MgGeP2 (I-42d) | AFQMC on cohesion (with the RPA's size correction) | AFQMC cohesive energy 3.56 eV per atom | ratio of the correlation contribution to the total cohesive energy 46 %
CaGe3 (I4/mmm) | DFT (r2SCAN) | V/N 20.8 A^3/atom
Ca₂P₂S₆ (P2₁/c, No. 14) | r2SCAN+rVV10 | total magnetic moment per atom 0.00 μB/atom
Al₂CS (R3̄m, No. 166) | DFT (r2SCAN) | electronic contribution to the dielectric constant from r2SCAN 5.13